Calculated properties

## rhombohedral Sc2CdSeS3 [R-3m]
an optimally tuned hybrid (PBE-based) results
tuned short-range Hartree–Fock exchange fraction: 34.9 %
Wannier spread Ω of the orbital used for tuning: 2.45 Å²

## monoclinic BiAs3O6 [Pc]
r²SCAN results
atomic volume: 16.2 Å³ per atom

## tetragonal SnCaNaKO4 [I-4]
HSE results
calculated lowest direct bandgap: 4.40 eV
calculated density: 3.42 g/cm³

## rhombohedral AcP [R-3m]
r²SCAN results
net magnetic moment μ: 0.00 μ_B/atom

## rhombohedral W13Ta13TiMnO77 [R3]
r2SCAN+rVV10 results
atomic volume: 15.2 Å³ per atom

## YMgAlSiO6 [Ibca]
r²SCAN results
calculated density: 4.18 g/cm³
formation energy with respect to competing phases: 32 meV per atom
cohesive energy Ec: 6.45 eV atom⁻¹

## monoclinic In2Mg2Se5 [Pm]
r2SCAN+rVV10 results
net magnetic moment μ: 0.00 μ_B/atom

## triclinic Cd7Mg8AgTe16 [P1]
r²SCAN results
bulk modulus B: 38 GPa